Simulation summary

Compound & Space group & System & Theory & Result \\
\hline
La2GaN3 & C2/c & substitutional O impurity at the N site, 8f (0.17, 0.32, 0.37), at equilibrium with the competing phases the host would decompose into & r2SCAN with HSE06 band edges & defect formation energy ΔHD,q (q = +1, EF = EV) -1.07 eV \\
Ge(111)–MoN interface & - & - & r2SCAN & specific interfacial energy 0.56 J/m2 \\
Mn(BH4)2 & I41/acd & - & r2SCAN+SOC & magnetic anisotropy constant K -0.012 MJ/m³; magnetocrystalline energy -0.0066 meV per magnetic atom \\
Pd8Pt2Cu & C2/m & - & r2SCAN & electric field gradient Vzz at Pt -2.38 ×10²¹ V/m²; Pt-site field-gradient asymmetry parameter 0.14 \\